ScNbGe(001) [P4/nmm], 14.8 Å thick film | r2SCAN+SOC | work function: 2.6 eV
TaTi2SiC4(11-20) [P3m1], 8.2 Å thick film | r2SCAN+D3(BJ) | work function: 3.5 eV
Bi2Sb2S3Te3, neutral Bi-on-Te antisite (BiTe) (next to 2 Bi and 1 Sb) in a sheet, 20-atom host supercell | HSE (remark: doubtful) | work function: 5.3 eV
TaW4Ir5(110) [P4/mmm], 5.9 Å thick film | GGA-PBEsol | work function: 4.9 eV
MgZr2Mo(110) [P4/mmm], 4.8 Å thick film | GGA-PBEsol | work function: 4.0 eV
Ti4Mo3(0001) [R-3m], 12.8 Å thick film | GGA-PBEsol | work function: 4.1 eV
SrAu2AgGe(010) [Imm2], 9.0 Å thick film | v2-sregTM | work function: 3.6 eV
Ag2Cu3F8(110) [C2/m], 5.1 Å thick film | PBEsol+U (remark: doubtful) | work function: 6.0 eV